DFT results

Compound	Space group	System	Functional	Energy difference ΔE with respect to the unstrained lattice [meV atom⁻¹]	Mean in-plane normal stress in the tension-positive convention [GPa]
kalsilite (KAlSiO4)	P63	-1% biaxial strain in the (0001) plane	PBE	0.988	-1.117
VPt2Si3	Pmc21	-1.2% biaxial strain in the (001) plane	PET-OMAD-S (machine-learned potential)	4.697	-4.521
CaPt2Al9	No. 191	+2% biaxial strain in the (0001) plane	MACE-MPA-0 (machine-learned potential)	5.326	1.955
Fe2O3 (iron(III) oxide)	No. 167	+3% biaxial strain in the (0001) plane	rigid-ion Morse (force field)	20.60	11.30